First-principles data

Q: What does PBEsol with a finer k-mesh on r2SCAN+rVV10 geometries give for a short-circuited metal-insulator-metal stack (metal: Mo(110), insulator: wurtzite Al0.67Sc0.33N(0001)) (8 cation planes thick, ordered alloy with zigzag chains of the rarer cation, bcc Mo strained to fit the film, abrupt single-domain model, with Ta in place of the metal of the electrode's first plane at its top interface) (remark: not checked against measurements)?
A: The areal energy difference ΔE/A (polarised up minus polarised down) is 0.19 J m⁻².

Task: estimate the PBEsol with a finer k-mesh on r2SCAN+rVV10 geometries result for a ferroelectric o-phase (Pca21) Hf0.5Zr0.5O2 (001) layer between two grounded W (110) contacts (8 cation planes thick, ordered alloy, bcc W strained to fit the film, single domain, polarization counted from cubic fluorite, with Sn in place of all the outermost cations at its top interface) (remark: not checked against measurements; an interface reacted).
Answer: areal energy difference ΔE/A (polarised up minus polarised down) -0.68 J m⁻²

Q: What does spin-polarized r2SCAN+rVV10 on geometries relaxed without spin give for a wurtzite Al0.67Sc0.33N(0001) film sandwiched between Ti-terminated TiN(111) electrodes under short-circuit conditions (8 cation planes thick, ordered alloy with zigzag chains of the rarer cation, rock-salt TiN strained to fit the film, abrupt single-domain model, with Mo in place of the metal of the electrode's first plane at its top interface) (remark: not checked against measurements; the electrode is strained by up to 5.6%; an electrode reconstructed)?
A: The areal energy difference ΔE/A (polarised up minus polarised down) is -0.56 J m⁻².

Task: estimate the PBEsol on r2SCAN+rVV10 geometries result for a short-circuited TiN(111)/HfO2(001)/TiN(111) capacitor with a polar Pca2_1 film and Ti-terminated electrodes (8 cation planes thick, rock-salt TiN strained to fit the film, abrupt single-domain model, polarization counted from cubic fluorite, with 1/2 O removed and 1/2 N added for each outermost cation at its top interface) (remark: not checked against measurements).
Answer: areal energy difference ΔE/A (polarised up minus polarised down) -0.11 J m⁻²